Computed values

Q: What does HSE06 hybrid DFT give for Li5MnO4 (P-1)?
A: The computed Eg^dir is 4.47 eV.

Task: estimate the HSE06 hybrid DFT result for Rb3CuSi4 (Pmmn).
Answer: computed Eg^dir 1.76 eV and computed E_gap with SO coupling 1.61 eV

Task: estimate the HSE06 hybrid DFT result for Ba4Bi3F17 (P1).
Answer: computed Eg^dir 6.47 eV, computed E_gap with SO coupling 5.44 eV and computed spin-orbit-corrected direct band-gap energy 5.46 eV

Task: estimate the HSE06 hybrid DFT result for CsHoMnCl6 (P312) (remark: 4f levels left out).
Answer: computed Eg^dir 5.59 eV

Q: What does r2SCAN meta-GGA give for NaBrO2 (P21/c)?
A: The computed Eg^dir is 2.50 eV.

Task: estimate the HSE06 hybrid DFT result for Ruddlesden-Popper Ba2SnO4.
Answer: computed Eg^dir 4.72 eV, computed E_gap with SO coupling 4.37 eV and computed spin-orbit-corrected direct band-gap energy 4.69 eV

Q: What does HSE06 hybrid DFT give for BiCoSe (P213)?
A: The computed Eg^dir is 0.94 eV, the computed E_gap with SO coupling is 0.65 eV and the computed spin-orbit-corrected direct band-gap energy is 0.84 eV.

Task: estimate the HSE06 hybrid DFT result for C6H9KO8 (P2_1).
Answer: computed Eg^dir 6.35 eV and computed E_gap with SO coupling 6.32 eV

Task: estimate the HSE06 hybrid DFT result for Li2GaBS4 (I-4).
Answer: computed Eg^dir 4.02 eV and computed E_gap with SO coupling 4.01 eV

Task: estimate the r²SCAN+U+rVV10 result for TlMgMnCl6 (P-3).
Answer: computed Eg^dir 1.09 eV and computed E_gap with SO coupling 1.00 eV

Q: What does HSE06 hybrid DFT give for Li2PbGeCl6 (R3)?
A: The computed Eg^dir is 4.80 eV, the computed E_gap with SO coupling is 4.09 eV and the computed spin-orbit-corrected direct band-gap energy is 4.21 eV.

Task: estimate the HSE06 hybrid DFT result for Heusler Ba2HgSn.
Answer: computed Eg^dir 0.48 eV, computed E_gap with SO coupling 0.10 eV and computed spin-orbit-corrected direct band-gap energy 0.12 eV

Q: What does HSE06 hybrid DFT give for Bi3TaO7 (P-1)?
A: The computed Eg^dir is 3.93 eV, the computed E_gap with SO coupling is 3.36 eV and the computed spin-orbit-corrected direct band-gap energy is 3.41 eV.

Task: estimate the HSE06 hybrid DFT result for NaBaCuO2 (P2/c).
Answer: computed Eg^dir 3.84 eV and computed E_gap with SO coupling 3.70 eV

Q: What does HSE06 hybrid DFT give for FeAs2O7 (C2)?
A: The computed Eg^dir is 0.63 eV.

Task: estimate the HSE06 hybrid DFT result for Gd4GaSbS9 (Aea2).
Answer: computed Eg^dir 3.18 eV and computed E_gap with SO coupling 3.06 eV
In the lab, it shows a band gap of 2.41 eV (orthorhombic).